Calculated properties

Q: What does HSE06 give for the Ta$_{3}$W$_{3}$Mo (11$\bar{2}$0) surface (R3m) (11.3 Å thick layer)?
A: The work function is 4.9 eV.

Task: estimate the TASK result for the (100) surface of AgSn2Bi (P21/m) (7.9 Å film).
Answer: work function 3.7 eV

Task: estimate the PBEsol result for a (100)-oriented film of SrAg$_{2}$GaSi (~9 Å thick, indexed on the ordered crystal's axes, outermost Ag replaced by Pd).
Answer: work function 3.6 eV

Task: estimate the HSE03 result for the TiCu$_{2}$Ga (110) surface (Fm$\bar{3}$m) (6.3 Å thick layer).
Answer: work function 4.6 eV

Q: What does r2SCAN+D3(BJ)+SOC give for the SrCaSb (100) surface (I4/mmm) (12.1 Å thick layer)?
A: The work function is 2.9 eV.

Q: What does HSE06 give for the Ti$_{5}$MoRu$_{4}$ (110) surface (P4/mmm) (8.6 Å thick layer)?
A: The work function is 4.5 eV.

Task: estimate the PBEsol result for the Pd$_{3}$In (100) surface (Pmmn) (6.9 Å thick layer).
Answer: work function 4.9 eV

Q: What does PBEsol give for the (100) surface of CrSnO4 (I-4m2) (7.6 Å film)?
A: The work function is 5.3 eV.

Q: What does optB88-vdW give for the HfTi$_{5}$In$_{6}$ (001) surface (Immm) (6.3 Å thick layer)?
A: The work function is 4.2 eV.

Task: estimate the PBEsol result for a (110)-oriented film of ScZrPtPd (~9 Å thick).
Answer: work function 3.7 eV

Task: estimate the PBEsol result for the WTiSi$_{2}$C$_{4}$ (11$\bar{2}$0) surface (P3m1) (4.7 Å thick layer).
Answer: work function 4.4 eV

Q: What does r2SCAN give for the (100) surface of SrAu2Al2 (P4/nmm) (8.9 Å film)?
A: The work function is 3.7 eV.

Q: What does r2SCAN give for the (100) surface of GdRuSi (P4/nmm) (10.4 Å film)?
A: The work function is 3.6 eV.

Task: estimate the PBEsol result for the neutral hydrogen vacancy (V$_{H}$) in a sheet of H$_{2}$Cd$_{2}$O$_{3}$ (calculated in a cell of 28 atoms) (remark: doubtful).
Answer: work function 4.5 eV

Task: estimate the LDA result for the Ca$_{3}$Ni$_{2}$Ga$_{4}$ (010) surface (C2/m) (8.6 Å thick layer).
Answer: work function 3.5 eV

Q: What does optB88-vdW give for a (100)-oriented film of Co$_{3}$PtPd$_{2}$ (~11 Å thick, indexed on the ordered crystal's axes, outermost Pd replaced by Ir)?
A: The work function is 5.1 eV.